First-principles data

Within r2SCAN+D3(BJ)-ATM, rock-salt ZrC (Fm-3m, No. 225) is found to have a bulk modulus B0 of 235 GPa. As measured, it has a bulk modulus of 206 GPa (298 K).
A (001)-oriented surface of MnP-type MoAs (9.6 Å thin film) was studied in PBEsol, where its electronic DOS in a window of about ±0.2 eV centered on the Fermi energy equals 0.844 states/eV per atom.
A neutral silver vacancy in Pt-Ag compound PtAg3 (Pm-3m, No. 221) (32-atom supercell, Ag-rich conditions) was studied in PBEsol, where its ΔEf equals 1.35 eV.
Within PBEsol, the yttrium scandium oxide YSc3O6 (R3, No. 146) is found to have a ΔHf of -3.58 eV/atom.
Within PBE, the (100) surface of HfIrSi2 (Pmn21) (8.1 Å film) is found to have a mean nearest-neighbour distance of 2.497 Å, a distance between the top and bottom atomic planes of the slab of 6.449 Å and a minimum atomic pair distance r_min of 2.322 Å.
Within PBE, Mg2SSe (P3m1) is found to have a mean atomic volume of 24.9 Å3/atom.
Within PBEsol, a (010)-oriented surface of lithium scandium bismuth sulfide Li2ScBiS4 (C2/m, No. 12) (5.7 Å thin film) is found to have a conduction band minimum below the vacuum level of 4.27 eV.
A (110)-oriented film of BN (thickness ≈ 9 Å, In substituted for the outermost B) was studied in PBE, where its work function φ equals 4.09 eV.
Within PBE, a (100)-oriented surface of Ag2Tl2AsCl (Pmn21, No. 31) (4.6 Å thin film) is found to have a mean nearest-neighbour distance of 2.694 Å, a distance between the top and bottom atomic planes of the slab of 3.400 Å and a minimum atomic pair distance r_min of 2.461 Å.
CsKHI (P4mm) was studied in LDA, where its theoretical largest spacing between adjacent energy levels near the Fermi level equals 2.744 eV and its theoretical highest occupied to lowest unoccupied eigenvalue gap equals 2.744 eV.
Within PBE, the Zn-Ag compound ZnAg3 (Cmmm, No. 65) is found to have an electronic DOS in a window of about ±0.4 eV centered on the Fermi energy of 0.258 states/eV per atom.
A (100)-oriented surface of FeB-type YPt (10.4 Å thin film) was studied in r2SCAN, where its theoretical bandgap equals 0.00 eV.
Within PW91, a neutral Be-on-Si antisite in Be4NiSi (F-43m) (24-atom cell, from the pure elements) (remark: doubtful: it includes the strain energy of another functional's geometry) is found to have a ΔEf of -1.14 eV.
A (100)-oriented surface of tungsten molybdenum silicide W2MoSi6 (C2/m, No. 12) (3.9 Å thin film) was studied in WC, where its work function φ equals 4.76 eV.
Within r2SCAN, a chlorine-on-carbon substitution in TiNbCN (R3m, No. 160) (25% Cl doping) is found to have an electronic DOS in a window of about ±0.4 eV centered on the Fermi energy of 0.409 states/eV per atom.
Within PBEsol, Sb substituting for Pt in a sheet of PtSe2 (1 in 12) is found to have a substitution energy of 0.94 eV.